Calculated properties

Within DFT (r2SCAN), the (Si_Hf–Sn_Hf) defect complex in monoclinic HfO2 (#14) (in its lowest form at each charge) (remark: not checked against measurements) is found to have a lowest principal value of the elastic dipole (positive if it expands the crystal) (charge -2, Fermi level at the valence band top) of 0.6 eV, a middle principal value of the elastic dipole (positive if it expands the crystal) (charge -2, Fermi level at the valence band top) of 18.6 eV and a highest principal value of the elastic dipole (positive if it expands the crystal) (charge -2, Fermi level at the valence band top) of 26.8 eV.
The (N_O–Zn_Al) defect complex in α-Al2O3 (#167) (charge +1, spin 1/2, about C1 symmetry, nucleus: N with 1 O at 1.42 Å, 2 Al at 1.94 to 2.03 Å and 1 Zn at 2.22 Å, part of the defect and with the most spin) was studied in hybrid DFT (HSE06) (remark: this charge is never the stable one), where its principal ¹⁴N hyperfine value (smallest in size) equals -8.39 MHz, its principal ¹⁴N hyperfine value (middle in size) equals -9.57 MHz, its principal ¹⁴N hyperfine value (largest in size) equals 107 MHz and its core-polarization part of the isotropic ¹⁴N hyperfine coupling equals -38.4 MHz.
An O atom (bonded to 1 In and 3 Zn; 3.24 Å from the defect) at an O vacancy with one H 3.0 Å away (charge -1; as H on metal; the missing O was bonded to 1 In and 3 Zn; the metals nearest to the vacant site are Zn at 1.4 Å, Zn at 1.5 Å, In at 2.1 Å, Zn at 2.5 Å and Zn at 3.2 Å) in amorphous indium-zinc oxide (1:3 In:Zn) was studied in LAK on r2SCAN geometries (remark: such values missed their lab check; a learned potential made the glass; it may ionize in a larger cell; metals trap two of the electrons, and in HSE06 such forms are almost never as stable as charge +1), where its quadrupole coupling C_Q of ¹⁷O equals 3.39 MHz.
Within ωB97M-V//ωB97X-D3(BJ), the formation of Hf(GeH2I)I3 from HfI4 and GeH2 via gas-phase insertion (remark: this method missed its lab check on transition metals' reaction enthalpies; the bond is only partly broken in the product) is found to have a reaction enthalpy at 298 K of -111.6 kJ/mol, a Gibbs energy of reaction at 100 °C and 1 bar of -57.7 kJ/mol, a Gibbs energy of reaction at 200 °C and 1 bar of -42.9 kJ/mol, a Gibbs energy of reaction at 300 °C and 1 bar of -28.3 kJ/mol and a Gibbs energy of reaction at 400 °C and 1 bar of -13.8 kJ/mol.
Within DFT (r2SCAN), Ni at the coincidence interface of Cu(001) with TiN(001) (one solute atom per 0.83 nm², matched at 13:9 surface cells, rotated by 33.7°, TiN strained by 1.5% and 1.5%) (remark: this method missed its lab check; an idealized interface, with no sites tried inside the TiN) is found to have a Rice-Wang change in the work of separation per solute atom (negative if embrittling) (solute on the Cu fracture surface) of 0.63 eV and a change in the work of separation per area (solute on the Cu fracture surface) of 0.12 J/m².
defect complex of an oxygen vacancy and an added hydrogen atom near the a-La2O3/a-SiO2 heterointerface (0.5 Å into the amorphous La2O3 from interface 1) was studied in HISS (remark: one site in one model; shallow levels aren't counted; the passivant doesn't stay bonded at the defect; a nearby site is lower; a lower state of another sort isn't counted; includes a wider rearrangement of the stack), where its stable charge with the Fermi level at the VBM of amorphous La2O3 equals 3 e and its stable charge with the Fermi level at the CBM of amorphous La2O3 equals -1 e.
BaTiO3 in the perovskite structure with 1 Na and 1 Nb substituting for Ba and Ti, respectively, per 8 f.u. (one quasi-random cell, stress-free, space group R3m, pseudocubic axes a ≤ b ≤ c) was studied in DFT (PBEsol) (remark: not checked against measurements; includes local shifts around the defects), where its mean polar displacement of Ti along a equals 0.097 Å, its mean polar displacement of Ti along b equals 0.097 Å and its mean polar displacement of Ti along c equals 0.097 Å.
The (S_O–Cu_i) defect complex in alpha-quartz SiO2 (#154) (charge 0, spin 1/2, about C1 symmetry, nucleus: Cu with 2 O at 2.15 to 2.22 Å, 1 S at 2.22 Å and 1 Si at 2.26 Å, part of the defect and with the most spin) was studied in DD-PBE0 on HSE06 geometries (remark: this charge is never the stable one), where its net spin on the atom (in its Voronoi cell) equals 0.298 electrons.
Within PBEsol ΔSCF on r2SCAN+rVV10 geometries, a C atom (bonded to 3 H and In; one of 3 alike) of intact adsorbed InMe3 on amorphous Si2N2O with 1.7 NH2, 3.4 OH and 3.4 NH per nm² (coverage 0.85 per nm²) (remark: not checked against measurements; one small patch, and a learned potential made the glass; the surface is metastable, as it has a lower form) is found to have a core-level C 1s binding-energy shift (relative to C bonded to 3 H and In in gaseous InMe3) of -1.23 eV.
monoclinic (P21/c) Hf0.5Zr0.5O2 with Sc on 3.12% of the cation sites and H on 1.56% of the anion sites (stress-free, one quasi-random Zr16Hf15ScO63H cell) was studied in HSE06 on r2SCAN+rVV10 geometries (remark: not checked against measurements), where its calculated band gap (counting any defect levels) equals 5.4 eV.
Within DFT (r2SCAN), Au diffusion by exchange with a vacancy in MoC (#187) (on Mo's site, paired with a vacancy of Mo) is found to have a Bader charge of Au (in the lowest state) of 0.12 e, a magnetic moment of Au (in the lowest state) of 0 μB, a relaxation volume (in the lowest state) of 1.5 Å³ and a shortest Au-C distance (in the lowest state) of 2.18 Å.
Within LAK on r2SCAN geometries, a Zn atom (bonded to 4 O; 3.54 Å from the defect) at interstitial H (charge +1; as a hydroxyl; nearest metals Zn at 2.4 Å, In at 2.6 Å, In at 2.7 Å, In at 2.7 Å and Zn at 3.0 Å) in amorphous In-Zn oxide (In:Zn = 2:1) (remark: such values missed their lab check; a learned potential made the glass; includes a lasting rearrangement of the glass) is found to have a quadrupole coupling C_Q of ⁶⁷Zn of 23.7 MHz.
polar orthorhombic (Pca21) ZrO2 ((011) film at -1% biaxial strain, uniform polarization reversal through the tetragonal structure) was studied in r2SCAN+rVV10, where its mean travel of the anions relative to the cations equals 0.590 Å and its effective charge of an anion over its travel equals -1.98 e.
The (Ca_Ga–P_N) defect complex in GaN (net spin 0 μB at charge +1 and 1 μB at charge 0, in a metastable form at charge 0) was studied in HISS + one-dimensional multiphonon theory with HSE06 coupling (remark: a lower electronic state was found; the carrier changes its orbital on the way; one vibration describes it poorly; such values missed their lab check badly, and real capture can be far faster), where its direct multiphonon capture cross-section at 300 K (hole capture at charge 0) equals 7.2e-18 cm².
SiF2N(CH3)2* → N(CH3)2* + SiF2* on Co/Si-terminated CoSi2(110) was studied in harmonic transition-state theory on rev-vdW-DF2 (remark: this method missed its lab check on barriers; the saddle has no imaginary mode on a rigid slab), where its log10 of the forward rate constant in s⁻¹ (200 °C) equals 6.2, its log10 of the forward rate constant in s⁻¹ (300 °C) equals 7.5, its log10 of the forward rate constant in s⁻¹ (400 °C) equals 8.3 and its log10 of the backward rate constant in s⁻¹ (300 °C, per site at unit coverages) equals 7.9.
Within r2SCAN+rVV10 on rescaled r2SCAN geometries, the point defect O_i in Re (#194) (most stable site, O next to 4 Re, O taken from O2 gas) (remark: the same calculation in r2SCAN missed its lab check on heats of solution) is found to have a solution energy (without zero-point energy) of -0.04 eV and a solution energy (with zero-point energy from r2SCAN) of 0.04 eV.
an intact Al-Sn bond near the interface of a-Al2O3 on SnO(001) (0.7 Å into the SnO from interface 1, total charge 0, reaction: Al-Sn + HF → Al-F + H-Sn) was studied in RPBE + transition-state theory with a kT/h prefactor (remark: one path at one site in one model; may include a change elsewhere in the stack; more than one step, with one saddle converged; not checked against measurements), where its log10 of the zero-point-corrected forward rate per second (at 125 °C) equals -13.4 and its log10 of the zero-point-corrected forward rate per second (at 400 °C) equals -2.4.
The reaction La-O + NH3 → La-NH2 + H-O of one molecule with one La-O bond in amorphous La2Si2O7 (at one 2.16 Å bond picked for a low transition state and for a low product, with the attacked La bonded to 6 O, and the leaving O to 3 La at angles of 127° and 138° to the bond, with the molecule beside it, before it reacts) was studied in r2SCAN+rVV10 (remark: a learned potential made the glass), where its distance from the attacked La to the leaving O equals 2.18 Å, its distance from the attacked La to the molecule's N equals 2.67 Å, its distance from the molecule's N to the transferred H equals 1.03 Å and its distance from the leaving O to the transferred H equals 2.97 Å.
Within HSE06 on r2SCAN geometries, an O atom (bonded to 1 In and 2 Ga; 3.80 Å from the defect) at interstitial H (charge +1; as a hydroxyl; nearest metals Ga at 2.4 Å, Ga at 2.6 Å, In at 2.6 Å, Zn at 2.8 Å and In at 3.3 Å) in amorphous oxide with a metal composition of In:Ga:Zn = 1:4:1 (remark: such values missed their lab check; a learned potential made the glass; includes a lasting rearrangement of the glass) is found to have a quadrupole coupling C_Q of ¹⁷O of 5.16 MHz.
the reaction Al(CH3)2(Cp)* → Al(CH3)2* + (Cp)* on Al/Cu-terminated θ-CuAl2(101) was studied in rev-vdW-DF2 (remark: this method missed its lab check), where its activation barrier from the adsorbed reactant equals 0.37 eV and its energy of the transition state relative to the gas-phase reactant equals -0.87 eV.
the aqueous equilibrium [Ru(SO4)(H2O)5] + SO4²⁻ ⇌ [Ru(SO4)2(H2O)4]²⁻ + H2O (ligand, in any protonation state: sulfate) was studied in ωB97M-V/C-PCM//B3LYP-D4 with no outer waters (remark: the same calculation in ωB97M-V/SMD missed its lab check; a structure keeps a stray imaginary mode), where its log10 of the binding constant at 25 °C equals 12.3.
A Zn atom (neighbours O at 1.87, 1.89 and 2.02 Å; nearest metal Zn at 2.65 Å; 2.58 Å from the defect) at interstitial H (charge +1; as a hydroxyl; nearest metals Zn at 2.2 Å, Ga at 2.3 Å, Zn at 2.4 Å, Zn at 2.6 Å and Ga at 2.6 Å) in amorphous gallium-zinc oxide (1:1 Ga:Zn) was studied in LAK ΔSCF on r2SCAN geometries (remark: not checked against measurements; a learned potential made the glass; without the cell's charged background, about 0.2 eV higher per unit of positive charge), where its core-level Zn 2p binding-energy shift (relative to its element's mean in the defect-free film) equals 0.94 eV.
CdSe:Cl (wurtzite, P63mc) with Cl_Se on 6.25% of the Se sublattice, 1.1×10²¹ cm⁻³ (periodic array of neutral dopants, at the undoped r2SCAN+rVV10 lattice, no spin-orbit coupling) was studied in HSE06 on r2SCAN geometries (remark: this method missed its lab check), where its calculated change in the band gap on doping (between the host-like band edges) equals -0.173 eV.
Within rev-vdW-DF2, an ordered monolayer of the thiol C12H23F3S (R-SH → RS* + ½ H2, R = 12,12,12-trifluorododecyl) on clean iridium (111) surface (4.49 molecules per nm², 2 per cell) (remark: this kind of calculation missed its lab check; such changes were mostly too negative) is found to have a change in work function on coating of -0.29 eV.